{"compound": "chalcopyrite ZnGeSb2", "space_group": "I-42d", "method": "the relaxation of a second structure type (r²SCAN)", "DFT Eg(α-NaFeO2 type) − Eg(original phase) [eV]": -0.14, "volume change on transformation to the α-NaFeO2-type structure [%]": -18.7}
{"compound": "tetragonal CuGeTe2", "space_group": "I-42d, no. 122", "method": "the relaxation of a second structure type (r²SCAN)", "DFT Eg(α-NaFeO2 type) − Eg(original phase) [eV]": 0.00, "volume change on transformation to the α-NaFeO2-type structure [%]": -21.7}